DFT results

antiparallel bilayer HfS2 halfway between the AbC AcB and AbC BaC stackings, biaxially strained by +4%, stacking written from the bottom layer up, anion sites capitalized by r²SCAN+rVV10 (remark: not checked against measurements) => stacking energy with respect to AbC AcB 13.17 meV per unit cell, interlayer distance between facing atomic planes 3.185 Å
antiparallel bilayer PtS2 halfway between the AbC AcB and AbC BaC stackings, biaxially strained by -2%, stacking written from the bottom layer up, anion sites capitalized by HSE06-D3(BJ) on r²SCAN+rVV10 geometries (remark: not checked against measurements; sensitive to the layer spacing, which this method didn't relax) => stacking energy with respect to AbC AcB 33.01 meV per unit cell